Computed values

| Crystal | System | Method | Remark | Result |
|---|---|---|---|---|
| loss of one H atom from adsorbed CH₃OH to the Mo(321) surface, leaving CH₃O* and H*, at a CH₂CHCH₂ precoverage of 2.7 per nm² | in-plane cell area 1.11 nm² | harmonic transition-state theory on rev-vdW-DF2 | this method missed its lab check on clean surfaces' barriers; any barrier to entering the layer is left out | log10 of the reaction probability per collision from the gas (300 °C, if the layer doesn't block it) 0.0 |
| reaction Ru(cymene)(tmm)* → Ru(cyclo[C(C(CH3)2)CHCHC(CH3)CHCH])(tmm)* + H* on Ru(0001) precovered with 7.5 O per nm² | 1.59 nm² cell, cymene: p-cymene, tmm: trimethylenemethane | harmonic transition-state theory on rev-vdW-DF2 | this method missed its lab check on clean surfaces' barriers; the barrier may be too high, as the path starts above the reactants' lowest state; any barrier to entering the layer is left out; may be too fast, as any rise to the separated fragments isn't counted | log10 of the reaction probability per collision from the gas (300 °C, if the layer doesn't block it) -1.7 |
| surface step Rh(acac)(CO)₂* → Rh(CO)₂* + acac* on the rhodium (111) surface predosed with 11.4 Al per nm² | 1.57 nm² cell, acac: acetylacetonate | harmonic transition-state theory on optB88-vdW//rev-vdW-DF2 | the same calculation in rev-vdW-DF2 missed its lab check on clean surfaces' barriers; the layer has a lower arrangement that the search missed; the barrier may be far too high, as the path may not begin at the reactant's lowest pose; the surface itself rearranges; the layer rearranges into a higher form than its reference, and a lower one may exist; the search may have missed a lower arrangement of the layer; may be too fast, as any rise to the separated fragments isn't counted | log10 of the reaction probability per collision from the gas (300 °C) 0.0 |
| reaction Ir(C2H4)2(acac)* → Ir(CH3C(O)CC(CH3)O)(C2H4)2* + H* on Ir(111) precovered with 2.5 acac per nm² | 1.61 nm² cell, acac: acetylacetonate | harmonic transition-state theory on optB88-vdW//rev-vdW-DF2 | the same calculation in rev-vdW-DF2 missed its lab check on clean surfaces' barriers; the barrier may be far too high, as the path may not begin at the reactant's lowest pose; any barrier to entering the layer is left out; may be too fast, as any rise to the separated fragments isn't counted | log10 of the reaction probability per collision from the gas (300 °C, if the layer doesn't block it) -10.9 |
| surface reaction SiHCl₃(ads) → SiCl₃(ads) + H(ads) on NiSi(111) (Ni/Si termination, Ni precoverage 7.8 nm⁻²) | in-plane cell area 1.16 nm² | harmonic transition-state theory on r²SCAN+rVV10//rev-vdW-DF2 | the same calculation in rev-vdW-DF2 missed its lab check on clean surfaces' barriers; no saddle, as the path falls straight to the products; may be too fast, as any rise to the separated fragments isn't counted | log10 of the reaction probability per collision from the gas (300 °C) 0.0 |